Simulation summary

CaCu2AlSe4 (I-42m); PBE; V/N 24 Å³ per atom